Simulation summary

At the transition-state theory on HSE06-D3(BJ)//r2SCAN+rVV10 with a ωB97M-V cluster correction level, the reaction H* + H* → H2(g) (recombinative desorption) at the two atoms of one dimer (Si-H and Si-H) on Si(001)-(2×1) with all other surface sites capped by Cl (surface cell area 2.36 nm²) (remark: r2SCAN+rVV10 missed its lab check on barriers) shows a log10(k/s⁻¹) at 400 °C of -7.5, a log10(k/s⁻¹) at 600 °C of -2.7, a log10(k/s⁻¹) at 800 °C of 0.4 and a log10(k/s⁻¹) at 1000 °C of 2.4. At the harmonic transition-state theory on r2SCAN+rVV10//rev-vdW-DF2 level, the reaction AlBr* + H* → Al* + HBr* on Mo(321) (remark: the same calculation in rev-vdW-DF2 missed its lab check on barriers; only an estimate, as no saddle converged) shows a base-10 logarithm of the per-site forward rate constant in s⁻¹ at 200 °C and unit coverages of -13.6, a base-10 logarithm of the per-site forward rate constant in s⁻¹ at 300 °C and unit coverages of -8.8, a base-10 logarithm of the per-site forward rate constant in s⁻¹ at 400 °C and unit coverages of -5.5 and a common logarithm of the rate constant of the back reaction in s⁻¹ per site, at 300 °C and unit coverages of 13.0. At the ωB97M-V//ωB97X-D3(BJ) level, gaseous Rh(EtCp)(CO)⁻ (anion of: carbonyl(ethylcyclopentadienyl)rhodium) shows a ground state multiplicity M of 2. At the optB88-vdW//r2SCAN+rVV10 level, the reaction aniline → NHPh* + H* (by N-H scission) on clean NiAl(110) (0.92 nm² surface unit cell) (remark: not checked against measurements) shows a final-state energy with products adsorbed, relative to reactants at infinite separation of -0.80 eV. At the optB88-vdW//rev-vdW-DF2 level, Mo/N-terminated β-Mo<sub>2</sub>N(001) with adsorbed Mo(NH<sub>3</sub>)Cl<sub>5</sub> (remark: the same calculation in rev-vdW-DF2 missed its lab check; some starts fell apart, so it may be short-lived) shows an E<sub>f</sub> (vs. Mo(s), HCl(g), NH<sub>3</sub>(g), H<sub>2</sub>(g)) of -7.26 eV. At the ωB97M-V//PBE0-D3(BJ) level, the gas-phase reaction SiMe2F2 → SiMe2F + F shows a bond-breaking enthalpy at 298 K of 684.3 kJ mol⁻¹, a Gibbs energy change on reaction at 298 K and 1 bar of 639 kJ mol⁻¹, a Gibbs energy change on reaction at 500 K and 1 bar of 609 kJ mol⁻¹ and a Gibbs energy change on reaction at 700 K and 1 bar of 578 kJ mol⁻¹. At the B2GP-PLYP-D3(BJ)//ωB97X-D3(BJ) level, the gas-phase dissociative electron attachment e⁻ + AsCl2(NEtMe) → AsCl2 + NEtMe⁻ (remark: not checked against measurements) shows a thermodynamic threshold (T = 0 K) of 2.02 eV. At the LAK on r2SCAN geometries level, a Ga atom (bonded to 4 O; 3.71 Å from the defect) at interstitial H (charge +1; as a hydroxyl; nearest metals Zn at 2.2 Å, Ga at 2.3 Å, In at 2.4 Å, In at 2.6 Å and Zn at 2.7 Å) in a-InGaZnO<sub>4</sub> (remark: such values missed their lab check; a learned potential made the glass) shows a gallium-71 quadrupolar coupling C_Q of 19.0 MHz. According to scalar-relativistic r2SCAN, a pair of neutral Be and Nb atoms in vacuum (lowest electronic state found, unrestricted calculation) has an expectation value of S² at a separation of 0.1 Å of 3.75, an expectation value of S² at a separation of 0.125 Å of 3.75, an expectation value of S² at a separation of 0.15 Å of 3.75, an expectation value of S² at a separation of 0.2 Å of 3.75, an expectation value of S² at a separation of 0.25 Å of 3.75 and an expectation value of S² at a separation of 0.3 Å of 3.75. At the LAK on r2SCAN geometries level, a Ga atom (bonded to 5 O at 1.86 to 2.03 Å) in amorphous Ga2O3 (defect-free, quenched sample 4) (remark: such values missed their lab check; a learned potential made the glass) shows a gallium-71 quadrupolar coupling C_Q of 11.5 MHz. According to harmonic transition-state theory on rev-vdW-DF2, the dissociation of adsorbed CCHCH<sub>2</sub>CCCHCHC into adsorbed CCHCHCCCH<sub>2</sub>CC and H on Ir(211) (remark: this method missed its lab check on barriers) has a log10 of the rate constant of the forward reaction in s⁻¹ at 200 °C of 4.5, a log10 of the rate constant of the forward reaction in s⁻¹ at 300 °C of 6.2, a log10 of the rate constant of the forward reaction in s⁻¹ at 400 °C of 7.5 and a common logarithm of the rate constant of the back reaction in s⁻¹ per site, at 300 °C and unit coverages of 5.1. At the LAK ΔSCF on r2SCAN geometries level, an In atom (with a share of the trapped electrons; neighbours O at 2.10, 2.16, 2.27 and 2.47 Å; nearest metal Zn at 2.61 Å; 3.24 Å from the defect) at interstitial H (charge -1; as a hydroxyl; nearest metals In at 2.7 Å, In at 2.8 Å, In at 2.9 Å, In at 3.0 Å and Zn at 3.1 Å) in non-crystalline In–Ga–Zn oxide with [In]:[Ga]:[Zn] = 3:1:1 (remark: not checked against measurements; a learned potential made the glass; metals trap two of the electrons, and in HSE06 such forms are almost never as stable as charge +1; includes a lasting rearrangement of the glass; without the cell's charged background, about 0.2 eV higher per unit of positive charge) shows a core-electron binding energy shift ΔCEBE of In 3d from the In mean in the defect-free film of -0.46 eV. At the r2SCAN on HSE06 geometries level, As on Zn's site in wurtzite ZnO (P63mc) (charge +2, spin 1/2, about C3v symmetry, nucleus: O with 4 Zn at 1.96 to 2.03 Å, 3.1 Å from the atom with the most spin) (remark: this charge is never the stable one) shows a C<sub>Q</sub>(¹⁷O) of 0.42 MHz and an atomic spin population (Voronoi partitioning) of 0.016 electrons. At the r2SCAN level, interstitial O in amorphous In-Ga-Zn oxide (In:Ga:Zn = 2:1:2) (at a site where it rests at charge 0 as a peroxide ion, with O bonded to Zn at 2.10 Å, In at 2.20 Å, In at 2.21 Å, and O bonded to In at 2.28 Å, In at 2.41 Å, In at 2.51 Å, Fermi level at the conduction band minimum, against ½O2) (remark: a learned potential made the glass; not checked against measurements, and a related check on crystals missed; a single hole may be bound too weakly; one site in one model) shows an E<sub>f</sub> (q = -1) of 0.04 eV. According to r2SCAN, flat, adsorbate-free Si-terminated (010) surface of C49-TiSi<sub>2</sub> (cleavage plane chosen to leave the surface layer 1.99 Å above the adjacent (Ti) layer, primitive (1×1) cell) has an outermost interlayer spacing change (+ expansion, − contraction) of 6.5 %. According to rev-vdW-DF2, C2 on the Si-terminated IrSi(011) surface (axes b < a < c) (remark: this method missed its lab check) has a formation energy ΔE<sub>f</sub> with respect to gaseous CH<sub>4</sub> and H<sub>2</sub> of 4.34 eV. At the B2GP-PLYP-D3(BJ)//ωB97X-D3(BJ) level, the MnO<sub>2</sub>⁺ + F + 2e⁻ channel in electron ionization of gaseous MnO<sub>2</sub>F (remark: not checked against measurements; the double hybrid and the other functionals disagree; a ground state's spin is unsure; spin-contaminated; an electronic state is unsure) shows a thermodynamic threshold (T = 0 K) of 16.49 eV. At the ωB97M-V//PBE0-D3(BJ) level, the gas-phase reaction Ir(C5Me5)(C2H4)2 → Ir(C2H4)2 + C5Me5 (remark: not checked against measurements) shows a bond-breaking enthalpy at 298 K of 357.6 kJ mol⁻¹, a Gibbs energy change on reaction at 298 K and 1 bar of 292 kJ mol⁻¹, a Gibbs energy change on reaction at 500 K and 1 bar of 248 kJ mol⁻¹ and a Gibbs energy change on reaction at 700 K and 1 bar of 204 kJ mol⁻¹. According to LDA, wurtzite-type GaN containing Hf at 18.8% of cation sites and charge-balancing cation vacancies at 6.25% of cation sites (cell and ions relaxed to zero stress, one Ga<sub>36</sub>Hf<sub>9</sub>N<sub>48</sub> SQS cell, single ferroelectric domain) (remark: not checked against measurements) has a piezoelectric coefficient e<sub>31</sub> of -0.45 C m⁻², a piezoelectric coefficient e<sub>15</sub> of -0.31 C m⁻² and a piezoelectric stress constant e<sub>31</sub>,f of a clamped thin film of -1.21 C m⁻². According to PBE0-D3(BJ)//ωB97X-D3(BJ), the gas-phase dissociation Mo(MeCp)(CO)2(NO) → Mo(MeCp)(CO)(NO) + CO (remark: not checked against measurements) has a ΔE<sub>diss</sub>(0 K) of 2.33 eV. According to LAK on r2SCAN geometries, InGaZnO<sub>4</sub> (R3m) with [Ge_In] = 7.7×10²⁰ cm⁻³ (6.25% of all In sites) (non-SOC calculation, crystal with distinct Ga and Zn layers, ordered array of charge-neutral dopants, undoped lattice constants from r2SCAN) (remark: the same calculation in HSE06 missed its lab check) has an optical effective mass along the c axis (undoped host, rigid bands, same electron concentration) of 0.400 mₑ and a free-carrier optical mass for light polarized perpendicular to c (rigid-band host, equal electron concentration) of 0.391 mₑ. At the DD-RSH-CAM level, substitutional Li on the Ge site in ordered Ge<sub>0.25</sub>Si<sub>0.75</sub> (P-4m2) (atomically ordered alloy) (remark: this method missed its lab check) shows a (+1/0) level relative to the valence band maximum of 0.12 eV, a (+1/0) level's depth below the conduction band minimum of 0.77 eV, a (0/-1) level relative to the valence band maximum of 0.47 eV and a (0/-1) level's depth below the conduction band minimum of 0.42 eV. According to r2SCAN ΔSCF, the complex formed by a vacant Si site and substitutional P on the Si site in α-quartz silicon(IV) oxide (P3<sub>2</sub>21) (charge -3, atom: P with 4 O at 1.46 to 1.60 Å, part of the defect) (remark: such values missed their lab check, which had only other elements; an unsure alignment) has a P 2p binding energy minus that of phosphorus substituting for silicon in charge state +1 of -4.47 eV and an initial-state contribution to the P 2p core-level shift relative to substitutional P on the Si site in charge state +1 of -4.45 eV. According to HSE06, an O vacancy occupied by a single H atom in amorphous In-Ga-Zn-O (In:Ga:Zn = 1:4:1) (site-averaged) (remark: a learned potential made the glass; not checked against measurements; the RPA puts such levels lower in energy; some of its traps are shallow in r2SCAN, and may ionise in a larger cell) has a (+1/-1) level's depth below the conduction band minimum of -0.51 eV and an E<sub>CBM</sub> − ε(+1/-1), with any energy-lowering hop made in each charge state of -0.58 eV. According to LAK on r2SCAN geometries, an In atom (bonded to 5 O; 3.28 Å from the defect) at an O vacancy (charge 0; the missing O was bonded to 3 In and 1 Ga; nearest metals Ga at 1.5 Å, In at 1.8 Å, In at 2.4 Å, In at 3.3 Å and Ga at 3.3 Å) in amorphous In-Ga-O with In:Ga = 3:1 (remark: such values missed their lab check, which had only other elements; a learned potential made the glass) has an indium-115 quadrupolar coupling C_Q of -256 MHz. At the rev-vdW-DF2 level, Ru(C<sub>2</sub>H<sub>5</sub>)Cl<sub>3</sub>/Ru(0001) shows a shortest ruthenium-ruthenium bond from adsorbate to surface of 2.53 Å, a nearest-neighbour Cl_ads–Ru_surf distance of 2.42 Å, a longest Ru–C bond in the adsorbed species of 2.43 Å, an internal C-C bond length of the adsorbate of 1.51 Å, a length of the Ru–H bond in the adsorbed state of 2.00 Å and a length of the C–H bond in the adsorbed state of 1.15 Å. According to r2SCAN, substitutional P on the Al site in wurtzite aluminium nitride (P6<sub>3</sub>mc) (net charge -2, off-centre P in the optimised geometry) has a P displacement from the ideal lattice site of 0.59 Å. At the r2SCAN+rVV10 with PBEsol's Born charges and ε∞ level, the layered Ruddlesden-Popper perovskite Sr<sub>2</sub>ZrO<sub>4</sub> (stress-free, space group P42/ncm, the ideal Ruddlesden-Popper cell's axes a ≤ b, single domain at 0 K and fixed strain) (remark: not checked against measurements) shows a b-axis large-signal dielectric constant κ for a ±1 MV/cm field swing of 25.1, an induced dielectric polarization P<sub>ind</sub> (E ∥ b, 1 MV/cm) of 2.14 μC/cm² and a stored energy density ∫E dP from 0 to 1 MV/cm along b of 1.06 J/cm³. At the LDA level, rutile TiO<sub>2</sub> with 1 Ti replaced by Ba and 2 by Ta in a supercell of 16 formula units (lowest-energy configuration found, relaxed to zero stress, space group P1, ideal rutile axes with a ≤ b, single domain at 0 K and constant strain) (remark: the same calculation in r2SCAN+rVV10 missed its lab check; the rutile cell is partly reconstructed; the rutile cell can't hold a distortion that may lower it; the cell is polar, so this may be a frozen ferroelectric's response; undoped rutile TiO2 comes out much too soft) shows a static relative permittivity ε<sub>r</sub> (lowest principal value) of 65.0, an intermediate principal value of the static permittivity tensor of 138 and a static relative permittivity ε<sub>r</sub> (maximum principal value) of 229. According to HSE06 on r2SCAN+rVV10 geometries, polar orthorhombic Hf<sub>0.5</sub>Zr<sub>0.5</sub>O<sub>2</sub> (space group 29) with cation-site Ga at 12.5% and compensating O vacancies on 3.12% of the O sublattice (0 GPa, one Hf<sub>14</sub>Zr<sub>14</sub>Ga<sub>4</sub>O<sub>62</sub> quasirandom supercell, lowest of the unconstrained ferroelectric switching paths found, 32 formula units) has a calculated bandgap (at the transition state) of 5.13 eV. At the B3LYP-D4/C-PCM with no outer waters level, aqueous [Hf(C2H4NO2)(OH)5]²⁻ (pentagonal bipyramidal, singlet, ligand bound by 1 amine N and 1 carboxyl O; ligand, in any protonation state: glycinate) shows a d(Hf–O_carboxyl) of 2.342 Å, a length of the bond between Hf and the amine N of the ligand of 2.458 Å, a shortest distance from Hf to a coordinated hydroxide oxygen of 2.105 Å and a longest Hf–O(hydroxide) bond length of 2.139 Å. At the ωB97M-V//ωB97X-D3(BJ) level, the gas-phase dissociative ionization e⁻ + S(OH)(OiPr) → S(OH)⁺ + OiPr + 2 e⁻ (remark: not checked against measurements) shows a thermodynamic threshold (T = 0 K) of 12.25 eV.